Simulation summary

DFT (PBEsol) predicts that MgZnCd2O4 (Pmmm) (remark: doubtful: the cell and its end members may not have kept one structure) has an energy relative to the composition-weighted average of MgCd3O4 and MgZn3O4 in their Pmmm forms of 85.14 meV atom⁻¹.